* In1 Mg1 Ru1 in Pmmm: DFT (r2SCAN) V/N 20.4 A^3/atom
* CaCu2SiS4 in I-42m, +1.6% uniaxial strain along [100]: DFT (r2SCAN) V/N 19.6 A^3/atom
* C1 Hf2 Zr2 in P-3m1: hybrid DFT (HSE06) elastic constant C33 235.7 GPa, elastic constant C44 58.42 GPa, Voigt-Reuss-Hill Poisson ratio ν_VRH 0.237, longitudinal sound speed in the polycrystalline material 4.871 km s⁻¹, transverse elastic wave velocity in the polycrystal 2.861 km s⁻¹, Debye temperature (elastic) 352.2 K
* Si4 Ti3 in I4/mmm, fixed W₃Si₄ cell: r2SCAN+rVV10+SOC near-Fermi-level density of states (DOS, window half-width ≈ 0.2 eV) 0.779 states/eV per atom
* Zr2NbAu in P4/mmm: DFT-PBEsol ρ(300 K) 31.6 μΩ-cm
* half-Heusler TaPtGa: DFT-PBEsol V/N 17.9 A^3/atom
* beryllium selenide (BeSe) in P4/nmm, under uniaxial strain of -1% in the [100] direction: HISS computed minimum direct band gap 3.885 eV [experiment: unstrained BeSe (zincblende, F-43m): smallest direct gap = 5.5 eV (direct gap at zone centre)]
* Br2 I2 Sn1 in C2/c, under 1.5 GPa pressure: DFT (LDA) computed minimum direct band gap 1.592 eV